H at an interstitial site in amorphous In-Ga-Sn oxide (In:Ga:Sn = 4:1:1 at. ratio), 155-atom model no. 2 / HISS (remark: a learned potential made the glass; the activation energy is too high, to judge by measurements on In-Ga-Zn oxides) / long-range migration barrier from the deepest site (charge +1) 1.39 eV
an O vacancy in amorphous In-Ga-Zn oxide (In:Ga:Zn = 5:1:6), 162-atom sample no. 7 / HISS (remark: a learned potential made the glass; not checked against measurements; corrected for the glass's own relaxation) / long-range migration barrier from the deepest site (charge +2) 1.64 eV
H_i defect in amorphous In-Sn oxide, cation ratio In:Sn = 9:1, 153-atom model no. 4 / DFT-r2SCAN (remark: a learned potential made the glass; the activation energy is too high, to judge by measurements on In-Ga-Zn oxides) / long-range migration barrier from the deepest site (charge +1) 1.19 eV
H_i defect in amorphous Sn-Zn oxide, cation ratio Sn:Zn = 1:1, 155-atom model no. 1 / DD-PBE0 (remark: a learned potential made the glass; the activation energy is too high, to judge by measurements on In-Ga-Zn oxides) / long-range migration barrier from the deepest site (charge +1) 1.50 eV
H_i defect in amorphous In-Hf oxide, cation ratio In:Hf = 5:1, averaged over samples / DD-PBE0 (remark: a learned potential made the glass; the activation energy is too high, to judge by measurements on In-Ga-Zn oxides) / long-range migration barrier from the deepest site (charge +1) 1.35 eV